Q: What does r2SCAN molecular dynamics give for one impact of a neutral 25 eV Ar atom on bare silicon (100) with p(2×2) dimer buckling (incident 75° off normal, on a line 0.90 Å from Si at the top and 1.96 Å from Si 0.7 Å below the top, slab at 0 K, depth measured down from the highest host atom, negative above it) (remark: one trajectory, not a mean)?
A: The projectile depth at 1.2 fs is -3.21 angstrom, the projectile depth at 7.1 fs is -3.04 angstrom, the projectile depth at 13 fs is -2.87 angstrom, the projectile depth at 19 fs is -2.71 angstrom, the projectile depth at 25 fs is -2.56 angstrom and the projectile depth at 31 fs is -2.42 angstrom.